PET-OMAD-S (machine-learned potential) run on rhombohedral C2GeSi7 (R3m) finished: lowest q = 0 optical phonon frequency ν_opt (minus sign if imaginary) = 71.67 1/cm
PET-OMAD-S (machine-learned potential) run on orthorhombic Ru6TaZn3Zr2 (Cmmm) finished: Hill-averaged shear modulus GH = 82.72 GPa, Young's modulus (Voigt–Reuss–Hill average) = 218.1 GPa, Poisson's ratio (Hill) = 0.318, longitudinal sound speed in the polycrystalline material = 5.321 km s⁻¹, polycrystalline transverse sound velocity = 2.747 km s⁻¹, elastic-constant Debye temperature TD = 373.6 K